DFT results

compound, space group, case, method, remark, electron-phonon resistivity at 300 K [μΩ·cm]
ZrW2N3, No. 155, using the TiW2N3 cell parameters, DFT-r2SCAN, -, 28.4
RhCu2Al, No. 123, -, DFT-r2SCAN, -, 10.4
SrPt2ZnIn, I-4m2, -, DFT-PBEsol, -, 11.6
TiNb2RuN4, P-3m1, -, DFT-PBEsol, -, 93.3
Pd6InSn, No. 225, -, DFT-r2SCAN, -, 22.3
Ta6CN5, No. 162, -, DFT-r2SCAN, -, 28.4
VNiSi, No. 74, using the NbNiSi cell parameters, DFT-PBEsol, -, 63.0
LaCu2GaGe, No. 107, -, DFT-PBEsol, -, 14.2
Al2B, No. 164, -, DFT-PBEsol, -, 5.1
MgZr2C, No. 166, -, DFT-PBEsol, -, 19.9
MoRhAl, No. 107, -, DFT-PBEsol, -, 31.5
B4N3As, P3m1, +1.2% biaxial strain in the (0001) plane, DFT-r2SCAN, -, 58.6
CaAg2Ge2, No. 139, -, DFT-PBEsol, -, 10.8
Ti3ZnAl3Si2, No. 189, -, DFT-PBEsol, doubtful, 130.7
RuCoNiAl3, No. 156, -, DFT-r2SCAN, -, 8.5
Ti2WAl3, No. 164, -, DFT-r2SCAN, -, 25.2